compound & symmetry & case & method & remark & result \\
\hline
TaMo & C2/m & - & r2SCAN+SOC & - & density of states within about 0.2 eV of the Fermi level 0.628 states/eV per atom \\
Mg5Rh4Ga2 & P-1 & (001) facet, film 7.5 angstroms in thickness & DFT (LDA) & - & density of states within about 0.2 eV of the Fermi level 0.429 states/eV per atom \\
YRh2PdGa4 & R-3m & - & HSE12s & - & density of states within about 0.2 eV of the Fermi level 0.361 states/eV per atom \\
Hf3MnN & Cmcm & - & DFT-PBEsol & - & density of states within about 0.2 eV of the Fermi level 0.882 states/eV per atom; shear modulus (Hill average) 77.03 GPa; Young's modulus (Hill average) 203.2 GPa; Poisson's ratio (Hill average) 0.319; longitudinal speed of sound in a polycrystal 4.684 km/s; transverse speed of sound in a polycrystal 2.414 km/s \\
Sr2Sn2Bi & - & thin (110)-oriented layer, ≈9-Å-thick layer, indices in the ordered crystal's lattice basis & TM & - & density of states within about 0.2 eV of the Fermi level 0.623 states/eV per atom \\
La3Ni2N3P2 & I4/mmm & (100) facet, film 7.5 angstroms in thickness & DFT-r2SCAN & - & density of states within about 0.2 eV of the Fermi level 0.477 states/eV per atom \\
CaY3Zr2N6 & C2/m & (100) facet, film 14.2 angstroms in thickness & DFT-r2SCAN & - & density of states within about 0.2 eV of the Fermi level 0.118 states/eV per atom \\
CaSc2In3 & P4/mmm & - & DFT-PBEsol & - & density of states within about 0.2 eV of the Fermi level 0.745 states/eV per atom; shear modulus (Hill average) 23.16 GPa; Young's modulus (Hill average) 61.34 GPa; elastic constant C11 64.80 GPa; elastic constant C12 55.00 GPa; elastic constant C13 54.09 GPa \\
Y5Ir4Ni & P4/mmm & (110) facet, film 4.7 angstroms in thickness & DFT-PBEsol & doubtful & density of states within about 0.2 eV of the Fermi level 0.554 states/eV per atom \\
MgHfAs2 & R-3m & - & DFT (LDA) & - & density of states within about 0.2 eV of the Fermi level 0.200 states/eV per atom; mean Fermi velocity 5.959 10⁵ m/s \\
AgAl3 & P4/nmm & (100) surface, 8.6 Å film & r2SCAN+D4 & - & density of states within about 0.2 eV of the Fermi level 0.360 states/eV per atom \\
NbW & Amm2 & (010) facet, film 11.2 angstroms in thickness & DFT-PBEsol & doubtful & density of states within about 0.2 eV of the Fermi level 0.986 states/eV per atom \\